Computed values

Formula; Symmetry; System; Functional; Result
Co3Ni4Pt; Pmmm; -; r2SCAN+DMFT at 600 K with a fixed double counting, paramagnetic; "largest unscreened (instantaneous) local moment along one axis within DMFT 1.64 μB; DMFT long-time local moment along one axis in the paramagnetic state, maximum over sites 0.95 μB"
Cu3O4; Pm-3n; double counting: following, bands: r2scan, kelvin: 600; r2SCAN+DMFT at 600 K, paramagnetic; largest unscreened (instantaneous) local moment along one axis within DMFT 0.83 μB
O₆Ti₂V; P4₂/mnm; -; PBEsol+DMFT at 600 K, paramagnetic; "largest unscreened (instantaneous) local moment along one axis within DMFT 1.54 μB; DMFT long-time local moment along one axis in the paramagnetic state, maximum over sites 0.98 μB; theoretical energy gap of the paramagnetic state from dynamical mean-field theory 0.6 eV"
ZnV3O7; Pnma; -; PBEsol+DMFT at 600 K, paramagnetic; "largest unscreened (instantaneous) local moment along one axis within DMFT 1.60 μB; DMFT long-time local moment along one axis in the paramagnetic state, maximum over sites 1.01 μB; theoretical energy gap of the paramagnetic state from dynamical mean-field theory 1.0 eV"
Ca3ZnCoO6; C2/c; -; PBEsol+DMFT at 600 K, paramagnetic; "largest unscreened (instantaneous) local moment along one axis within DMFT 1.61 μB; DMFT long-time local moment along one axis in the paramagnetic state, maximum over sites 1.10 μB; theoretical energy gap of the paramagnetic state from dynamical mean-field theory 0.3 eV"
AlB₃Mo₂O₉; P321; -; r2SCAN+DMFT at 600 K, paramagnetic; "largest unscreened (instantaneous) local moment along one axis within DMFT 3.00 μB; DMFT long-time local moment along one axis in the paramagnetic state, maximum over sites 2.86 μB; theoretical energy gap of the paramagnetic state from dynamical mean-field theory 2.3 eV"
AlF₉V₂; P3̄m1; -; PBEsol+DMFT at 600 K, paramagnetic; "largest unscreened (instantaneous) local moment along one axis within DMFT 2.08 μB; DMFT long-time local moment along one axis in the paramagnetic state, maximum over sites 1.97 μB; theoretical energy gap of the paramagnetic state from dynamical mean-field theory 2.4 eV"
NiAl3O4(OH)4; P21; -; PBEsol+DMFT at 600 K, paramagnetic; "largest unscreened (instantaneous) local moment along one axis within DMFT 1.38 μB; DMFT long-time local moment along one axis in the paramagnetic state, maximum over sites 1.00 μB; theoretical energy gap of the paramagnetic state from dynamical mean-field theory 0.3 eV"